Crystal, Symmetry, System, Theory, Remark, Result
RuTi, Pm-3m, Na on Ti's site, RPBE on r²SCAN geometries, not checked against measurements; may not be converged with the cell's size, solution energy (against bulk Na and bulk Ti) 3.40 eV
N on O's site in amorphous InGaZnO4, -, mean over 3 sites with 1 In + 2 Ga + 1 Zn around the replaced O, HSE06, "a learned potential made the glass; not checked against measurements, and a related check on crystals missed; a single hole may be bound too weakly", effective correlation energy U -0.50 eV
polar Pca2₁ phase of ZrO₂ with 6.25 cat.% Ca and compensating vacancies on 3.12% of O sites, -, "(001) film at +2% biaxial strain, one quasi-random Zr30Ca2O62 cell", r2SCAN, not checked against measurements; the polar phase is strongly distorted; linear only in small fields, mean static permittivity (at fixed strain) 52.7; static permittivity normal to the film (at fixed strain) 89.1; static permittivity along the long axis a (at fixed strain) 24.7; static permittivity along b (at fixed strain) 44.2; static permittivity along the polar axis c (at fixed strain) 89.1
Si₃N₄ with an overlayer of SiO₂, -, "Si dangling bond (backed by two N and one O) with As in place of the Si (charge -2; at the interface; nearest its centre are As at 0.0 Å, N at 1.8 Å and O at 1.9 Å) in a stack", PBEsol on HSE06 geometries, atoms' shifts narrowly missed their lab check; one small model of the interface, "initial-state O 1s binding-energy shift caused by the defect (one atom 3.6 Å from the defect's centre, the higher in value of 2 sorts there) -0.95 eV; initial-state N 1s binding-energy shift caused by the defect (one atom 3.6 Å from the defect's centre) -1.05 eV; initial-state Si 2p binding-energy shift caused by the defect (one atom 3.6 Å from the defect's centre) -0.88 eV"
amorphous InGaO_x (In/Ga = 2/1), -, "In atom (bonded to 6 O; 2.46 Å from the defect) at an O vacancy holding two H (charge +2; as one H on metal and a hydroxyl; the missing O was bonded to 1 In and 2 Ga; nearest metals Ga at 2.0 Å, Ga at 2.1 Å, In at 2.4 Å, In at 3.0 Å and Ga at 3.7 Å)", LAK on r²SCAN geometries, "such values missed their lab check, which had only other elements; a learned potential made the glass", quadrupole coupling C_Q of ¹¹⁵In -221 MHz
water-solvated [Ce(H₂PO₄)₃(H₂O)₆] complex, -, "tricapped trigonal prismatic, doublet, ligand bound by 3 phosphoryl O, protonated at phosphoryl O ×6; ligand, in any protonation state: phosphate", ωB97M-V/SMD//B3LYP-D4 with no outer waters, -, HOMO energy -8.850 eV; LUMO energy (may be a diffuse state) 0.345 eV; continuum solvation energy -447.5 kJ/mol; dipole moment 28.34 D
the reaction Al(EtCp)Cl* → Al(EtCp)* + Cl* on Al-terminated Ni2Al3(10-11), -, -, harmonic transition-state theory on rev-vdW-DF2, this method missed its lab check on barriers, "log10 of the forward rate constant in s⁻¹ (200 °C) 11.1; log10 of the forward rate constant in s⁻¹ (300 °C) 11.6; log10 of the forward rate constant in s⁻¹ (400 °C) 12.0; log10 of the backward rate constant in s⁻¹ (300 °C, per site at unit coverages) 8.6"
pristine (110) facet of rutile-type TiO₂, -, "surface O atom (bonded to H and 2 Ti; donating an H bond to S; level with the adsorbate-free surface's top heavy atom) beside the adsorbed product of the step H2S → SH* + H* (H2S dissociates at a bond to H), coverage 0.87 per nm²", r²SCAN+rVV10, the product may have lower forms, bond length O-H 0.98 Å; bond length O-Ti 2.00 Å; hydrogen-bond length from H to its acceptor (donated to S) 2.33 Å
F on N's site with added H near the interface of Al2O3 on GaN(0001), -, "0.4 Å into the GaN from interface 1, the Ga face, (0001), of GaN against Al2O3", HISS, one site in one model; not checked against measurements, passivation reaction energy (negative if exothermic) exchanging atoms with H2 molecules (Fermi level at mid-gap of GaN) 0.26 eV
gas-phase ion-pair formation e⁻ + Co(vtms)(CO)2(NO) → Co(vtms)(CO)2⁺ + NO⁻ + e⁻, -, vtms: vinyltrimethylsilane, B2GP-PLYP-D3(BJ)//ωB97X-D3(BJ), not checked against measurements, thermochemical threshold energy at 0 K 7.77 eV
reaction OH* → H* + O* on Al/Cu-terminated η2-CuAl(001) (axes b < c < a), -, -, harmonic transition-state theory on rev-vdW-DF2, this method missed its lab check on barriers, "log10 of the forward rate constant in s⁻¹ (200 °C) 4.5; log10 of the forward rate constant in s⁻¹ (300 °C) 5.9; log10 of the forward rate constant in s⁻¹ (400 °C) 7.0; log10 of the backward rate constant in s⁻¹ (300 °C, per site at unit coverages) 4.6"
argutite (germanium dioxide), -, "defect pair of a silicon atom occupying a germanium lattice site and a nitrogen atom occupying an oxygen lattice site, charge 0, spin 1/2, about C2v symmetry, nucleus: Ge with 6 O at 1.88 to 1.93 Å, 4.41 Å from the atom with the most spin", DD-PBE0 on HSE06 geometries, the isotropic part lacks core polarization, isotropic ⁷³Ge hyperfine coupling a 1.15 MHz; axial ⁷³Ge hyperfine coupling b (A∥ = a + 2b) 0.03 MHz
amorphous In-Ga oxide (In:Ga = 1:5), -, H on metal at an O vacancy holding two H (charge 0), HSE06 on r²SCAN geometries, "such values missed their lab check, which had only other elements; a learned potential made the glass; some sites include a lasting rearrangement of the glass", size of the quadrupole coupling C_Q of ²H (mean over the 4 sites where it's bonded to 1 In and 1 Ga) 0.065 MHz
"Si0.5Ge0.5(100), with OH on each dimer's Si and H on its Ge, on alternate sides of the row", -, "band of the Si-O stretch of O bonded to Hf and Si (mixed with the symmetric N-C stretch of CH3 bonded to N; Hf-O stretch of O bonded to Hf and Si; one mode per cell) at the reacting site after the step O-H* + Hf(NMe2)4 → O-Hf(NMe2)3* + HNMe2, 1.2 nm² cell", PBEsol, not checked against measurements; one random arrangement of the alloy; the product may have lower forms, "infrared intensity (per cell, field normal to the surface) 63 km/mol"
Ti(cyclo[CCHCHCHCHCH])* → Ti* + cyclo[CCHCHCHCHCH]* on Si/Ti-terminated Ti₅Si₃(0001), -, -, r²SCAN+rVV10//rev-vdW-DF2, "the same calculation in rev-vdW-DF2 missed its lab check; run without spin, with rev-vdW-DF2's change with spin added; the program warned about an electronic state; no saddle, and the path may rise further", energy of the proposed path's top above the adsorbed reactant 1.07 eV
F diffusion along the coincidence interface of Rh(111) with Ti-terminated TiN(111), -, "matched at 16:13 surface cells, rotated by 13.9°, TiN strained by -0.4% and -0.4%", RPBE, the same calculation in r2SCAN missed its lab check; an idealized interface, migration barrier of the pair of substitutional F and a vacancy on Rh sites (along [-101]) 2.15 eV; migration barrier of the pair of substitutional F and a vacancy on Rh sites (along [1-21]) 2.15 eV; migration barrier of the interstitial F (along [-101]) 1.69 eV; migration barrier of the interstitial F (along [1-21]) 1.69 eV
[Ge(C₆H₅O)(OH)₄]- in aqueous media, -, "trigonal bipyramidal, singlet, ligand bound by 1 phenolic O; ligand, in any protonation state: phenolate", ωB97M-V/SMD//B3LYP-D4 with no outer waters, -, intrinsic atomic orbital charge on Ge 1.70 e; intrinsic atomic orbital charge on the phenolate ligand -0.63 e; mean intrinsic atomic orbital charge per hydroxide ligand -0.52 e; intrinsic atomic orbital charge on the most positive H 0.398 e
"Si(100)-(2×1), with one H on each dimer atom", -, "Cl atom (bonded to Nb; Cl-Nb 2.26 Å) of intact adsorbed NbCl5, coverage 0.85 per nm²", r²SCAN ΔSCF on r²SCAN+rVV10 geometries, "not checked against measurements; less sure, as electrons probably drifted into a level that the hole pulls down", "core-level Cl 2p3/2 binding-energy shift (relative to Cl bonded to Nb in gaseous NbCl5, a mean over 5 such atoms) -1.42 eV; final-state (screening) part of the Cl 2p3/2 shift (relative to Cl bonded to Nb in gaseous NbCl5, a mean over 5 such atoms) -1.40 eV"
rhombohedral lanthanum aluminate, -, "migration of the silicon interstitial, path: the lowest for long-range travel, charge 0", r2SCAN, depends on the cell's size; not checked against measurements, migration barrier 1.54 eV
niobium phosphide, I4₁md, "suspended (100)-oriented film, 0.67 nm in thickness,, 4 atomic layers, with 2.6 F atoms/nm² adsorbed in an ordered layer on the top face, 300 K, current along [010]", r2SCAN, not checked against measurements, ballistic conductance per width 2.91 G₀/nm; ballistic conductance per cross-sectional area 0.336 ×10¹⁵ S/m²; ratio to the bulk's ballistic conductance per area 5.57; ratio to the bulk's conductivity (at the same constant relaxation time) 2.92; ratio to the clean film's ballistic conductance (along the same crystal direction) 0.711
perovskite-type SrHfO₃ co-doped on the Sr sublattice with 1 Bi and 1 Li per 8 formula units, -, "lowest arrangement found, stress-free, space group Pm", r²SCAN+rVV10, not checked against measurements, share of O in the valence band edge 0.86; share of Bi in the valence band edge 0.10; share of Hf in the conduction band edge 0.80; share of Sr in the conduction band edge 0.12; share of O in the conduction band edge 0.07
tungsten carbide, P6̄m2, "tin atom occupying a tungsten lattice site, rich limits set by the pure elements or spontaneous vacancies, ignoring other compounds", RPBE on r²SCAN geometries, not checked against measurements, "solution energy (W-rich, Sn from bulk Sn) 5.81 eV; solution energy (C-rich, Sn from bulk Sn) 5.40 eV"
elementary step CHCHCHC* + O* → CCHCHC* + OH* on Ir(100), -, -, RPBE//rev-vdW-DF2, -, activation barrier from the separately adsorbed reactants 0.83 eV
aluminum, Fm3̄m, "random substitution of aluminum by palladium, 2.9 per 100 lattice sites", r²SCAN on PBEsol geometries, -, density of states at the Fermi level 0.36 states/(eV atom)